When rhombohedral Fe₂Co₂Al₇ (R3̄m) (double counting: fixed, bands: pbesol, kelvin: 600) is calculated with PBEsol+DMFT at 600 K with a fixed double counting, paramagnetic, the paramagnet's gap by DMFT is 0.0 eV, the mass enhancement by DMFT is 2.30, the electronic heat capacity coefficient γ by DMFT, per formula unit is 44.7 mJ/(mol K²), the paramagnet's largest lasting local moment along one axis by DMFT is 1.09 μB and the largest instantaneous local moment along one axis by DMFT is 1.91 μB.

When cubic Ti₂TcCo (Fm3̄m) is calculated with r2SCAN meta-GGA, the energy of formation is -0.51 eV per atom.

When monoclinic Y₂Ir₂Ge (C2/c) is calculated with a calculation of the electrons' pair interaction (RPA screening on LDA's bands, with Morel-Anderson retardation), the Coulomb repulsion μ* for phonons of 25 meV is 0.12.

We ran r2SCAN meta-GGA on hexagonal CaIr₃Ga₂ (P6/mmm) and found that its net moment is 0.00 μB per atom.

When zinc-blende MnTe is calculated with r2SCAN+rVV10, the density is 4.91 g/cm³, the energy above competing phases is 29 meV/atom and the cohesive energy is 3.52 eV/atom. Experiment gives MnTe (P63/mmc) a cohesive energy of 585 kJ/mol, or 3.03 eV per atom (heats of formation). Experiment gives MnTe (hexagonal, P63/mmc) a density of 6 g/cm³ (298 K).

When orthorhombic Rb₂SiAs₂ (Ibam) is calculated with HSE06 hybrid DFT, the calculated band gap is 1.70 eV.

When a (2 1 0)-oriented surface of cubic Ni₇O₈ (Fm3̄m) is calculated with r2SCAN meta-GGA (remark: may be polar), the surface energy is 1.69 J/m².

When a (1 1 0)-oriented surface of tetragonal GaZrNbO₆ (P4₂nm) is calculated with r2SCAN meta-GGA, the surface energy is 0.86 J/m².

We ran r2SCAN+D4 on orthorhombic P₄Se₅ (Pna2₁) and found that its bulk modulus is 13 GPa.

We ran r2SCAN meta-GGA on monoclinic Ti₆GaC₃ (P2₁/m) and found that its calculated band gap is 0.00 eV.

When orthorhombic Ba₂P₂O₇ is calculated with diffusion Monte Carlo on cohesion (with LDA's fixed nodes, against r2SCAN), the correction by diffusion Monte Carlo to the cohesive energy is -0.10 eV per atom.

We ran r2SCAN meta-GGA on a (1 0 0)-oriented surface of triclinic Ba₃Ga₄O₉ (P1̄) and found that its surface energy is 0.69 J/m².